Calculated properties

With r2SCAN+rVV10, we obtain for the ligand transfer F* + HBr → Br* + HF, which hands Br to a top Si atom (originally bonded to 3 O and 1 F) on amorphous SiO2 with 4.1 F/nm² (1.45 nm² surface cell) (remark: one patch of a glass that a learned potential made; the surface is metastable, as it has a lower form) a Br-Si separation at the saddle point (bond formed in the reaction) of 2.57 Å, a H-F separation at the saddle point (bond formed in the reaction) of 1.08 Å, an interatomic H-Br distance in the activated complex (bond cleaved by the reaction) of 1.76 Å, an interatomic F-Si distance in the activated complex (bond cleaved by the reaction) of 1.85 Å and a minimum possible magnitude of the TS imaginary frequency of 259 cm⁻¹.